Simulation summary

Compound  Case  Theory  Remark  Minimum principal component of the elastic dipole tensor, charge state -1, Fermi level at the valence band maximum (positive for expansion) [eV]  P<sub>2</sub> (principal elastic dipole components ordered P<sub>1</sub> ≤ P<sub>2</sub> ≤ P<sub>3</sub>, positive = expansive), q = -1, E<sub>F</sub> = E<sub>VBM</sub> [eV]  Elastic dipole tensor, max. principal value (q = -1, E<sub>F</sub> at VBM, > 0 for expansion) [eV]
argutite (GeO<sub>2</sub>)  silver incorporated on the germanium sublattice (Ag<sub>Ge</sub>), most favourable atomic arrangement for each defect charge  HSE06  the supercell may bias an open shell's anisotropy; not checked against measurements  10.4  17.4  20.9